DFT results

GGA-PBE predicts that CoTiSn (P6$_3$/mmc) (+1.5% (10$\bar{1}$0) biaxial strain) has a length of lattice vector c of 5.616 Å, a ρ of 7.830 g/cm3, a mean NN distance of 2.639 Å, a shortest Co–X distance (X in the first shell) of 2.554 Å, a longest Co–neighbour distance in the first coordination sphere of 2.963 Å and a (10$\bar{1}$0) out-of-plane strain of -1.499 %.